Crystal & Symmetry & Method & Result \\
\hline
rhombohedral ZnAu$_{3}$Sc$_{4}$ & R$\bar{3}$m, #166 & r2SCAN & mean Bader basin volume (Sc) 11.3 Å³; mean Bader basin volume (Au) 29.2 Å³; mean Bader basin volume (Zn) 21.0 Å³ \\
monoclinic VZn$_{2}$O$_{4}$ & C2/m, #12 & HSE06 & calculated band gap 2.8 eV \\
elpasolite CuKRb$_{2}$F$_{6}$ & - & r2SCAN & volume 17 Å³/atom \\
monoclinic MnPb$_{4}$Sb$_{3}$O$_{13}$ & Cm, #8 & r2SCAN+U & electron density of states mass 0.31 m_e; effective density of conduction states at 300 K 4.4e+18 per cm³; distance to the next conduction band of its spin 0.32 eV; hole mass 4.9 m_e; hole density of states mass 4.9 m_e; effective density of valence states at 300 K 2.7e+20 per cm³ \\
tetragonal Nb$_{4}$Ca$_{2}$NaRbO$_{13}$ & P4/mmm, #123 & r2SCAN & electron mass (in the ab plane) 0.31 m_e \\
triclinic tristrontium tetraphosphate (Sr$_{3}$P$_{4}$O$_{13}$) & P$\bar{1}$, #2 & r2SCAN + SOC & valence spin splitting 0.00 meV; valence spin splitting coefficient α 0.00 eV Å; conduction spin splitting 0.00 meV; conduction spin splitting coefficient α 0.00 eV Å \\
Rb2TiCl5F & I4mm & r2SCAN & r2SCAN gap without the coupling 2.38 eV \\
triclinic C$_{12}$H$_{17}$NO$_{5}$S & P$\bar{1}$, #2 & r2SCAN+rVV10 & nearest neighbours (H–O) 1.01 Å; nearest neighbours (H–N) 1.02 Å; nearest neighbours (C–H) 1.08 Å; nearest neighbours (C–O) 1.21 Å; nearest neighbours (C–C) 1.38 Å; nearest neighbours (O–S) 1.45 Å \\
orthorhombic Li$_{2}$FrAs & Pmmn, #59 & r2SCAN+rVV10 & electron mass (along c) 0.18 m_e; electron mass (along b) 0.18 m_e; electron mass (along a) 0.27 m_e \\
tetragonal PtCrTi$_{2}$ & P4/mmm, #123 & r2SCAN & plasma frequency 4.71 eV; rms Fermi velocity 4.90 ×10⁵ m/s; resistivity times mean free path 11.7 ×10⁻¹⁶ Ω m²; lowest plasma frequency 3.02 eV; highest plasma frequency 5.36 eV; resistivity times mean free path along best axis 9.38 ×10⁻¹⁶ Ω m² \\
antiperovskite tetrairon mononitride & - & r2SCAN & interband ε2 (3 eV) 13; interband ε2 (5 eV) 6.8 \\
hexagonal PtTiSi & P$\bar{6}$2m, #189 & r2SCAN & nearest neighbours (Pt–Si) 2.39 Å; nearest neighbours (Ti–Si) 2.65 Å \\